Calculated properties

According to r²SCAN, the point defect N_{P} in ordered AlP₀.₂₅As₀.₅Sb₀.₂₅ [P4̄2m] (1 of 8 replaced) has a calculated largest energy gap near the Fermi level of 0.781 eV and a calculated ε(lowest unoccupied) − ε(highest occupied) of 0.781 eV. According to r²SCAN, a (0 1 0) slab of VNbO₅ [Cm] (9.2 Å thick film) has an ionization potential (IP) of 7.01 eV. At the PW91 level, a (0 1 0) slab of PbBa [Cmcm] (19.4 Å thick film) shows a workfunction of 2.07 eV. At the HSE06@PBE level, a (0 1 0) slab of GaIn₂P₂As [Imm2] (12.2 Å thick film) shows an E_vac − E_CBM of 3.65 eV. According to MS2, fcc aluminum has a mean density of states in a window of roughly ±0.2 eV centred on EF of 0.384 states/eV per atom and an average band velocity magnitude at EF of 15.12 10⁵ m/s. At the GGA-PBEsol level, a (1 1 1) slab of Ba₂Si (dibarium silicide) [Fm3̄m] (13.9 Å thick film) shows an ionization potential (IP) of 2.01 eV. According to r²SCAN, a (1 1 0) slab of L21 SnFeRu₂ (4.3 Å thick film) has a net spin moment of 1.20 μB/atom. According to LDA, CrPS₄ (chromium thiophosphate) [C2/m] (remark: doubtful: it includes the strain energy of another functional's geometry) has a ΔEf of -0.56 eV atom⁻¹. According to PET-OMat-S (machine-learned potential), NbZrHfN₃ [I4mm] has a K0 of 262 GPa. According to GGA-PBE, the point defect V_{Ga} (q = 0) (site 2 of 3) in AlGa₃In₂N₆ [Pm] (supercell size: 24 atoms) has an average outward displacement of the defect's nearest neighbors of 0.230 Å and a maximum host-atom displacement Δr_max of 0.245 Å. According to GGA-PBEsol, a 2D form of ordered InTe₀.₅Se₀.₃₇₅S₀.₁₂₅ has a ΔEf of -0.35 eV atom⁻¹. At the SevenNet-l3i5 (machine-learned potential) level, AgCo₂Ir [Pmmm] shows a lowest zone-centre optic mode frequency (negative when imaginary) of 62.51 cm⁻¹. According to GGA-PBE, ordered Sn₀.₇₅Ge₀.₂₅O₂ [I4̄2m] has a volume of 11.3 Å3/atom. At the PBEsol+U level, BaSrZrTiO6 [F-43m] (remark: doubtful: it includes the strain energy of another functional's geometry) shows a ΔE_mix vs. Fm3̄m Ba₂ZrTiO₆ and Fm3̄m Sr₂ZrTiO₆ of 3.570 meV atom⁻¹. According to GGA-PBE, a (112̄0) slab of WTaN₂ [P6̄m2] (8.7 Å thick film) has a mean density of states in a window of roughly ±0.2 eV centred on EF of 0.350 states/eV per atom. According to HSE, cubic gallium phosphide has a calculated E_gap of 2.27 eV. In experiments on it, the band gap is 2.26 eV (zinc blende, indirect). According to PBE+D3, GaRbS₂ [C2/c] has a volume of 29.5 Å3/atom. According to GGA-PBEsol, a (0 0 1) slab of monoclinic GaInO₃ [C2/m] (11.8 Å thick film) has an ionization potential (IP) of 6.57 eV. According to r²SCAN, Zn₅CdS₃O₃ [P3m1] has a volume of 16.3 Å3/atom. According to RPBE, a (0 1 0) slab of BiGaNi₂ [Pmc2₁] (18.0 Å thick film) has a mean density of states in a window of roughly ±0.2 eV centred on EF of 0.430 states/eV per atom. According to GGA-PBEsol, a (1 0 0) slab of Al₆P₃Sb₂As [C2] (12.3 Å thick film) has an E_vac − E_CBM of 4.27 eV. At the GGA-PBEsol level, the point defect Fe_{Pt} (next to 4 Ge, 4 Pt and 2 Si) in ordered PtGe₀.₅Si₀.₅ [Pmc2₁] (1 of 16 replaced) shows a mean density of states in a window of roughly ±0.4 eV centred on EF of 0.271 states/eV per atom. At the GGA-PBE level, NbMnO₄ [I4̄m2] shows a lowest zone-centre optic mode frequency (negative when imaginary) of 109.3 cm⁻¹. According to PET-OMat-S (machine-learned potential), NbWS3Te [Pmm2] (remark: doubtful: it includes the strain energy of another functional's geometry) has a ΔEf of -0.74 eV atom⁻¹.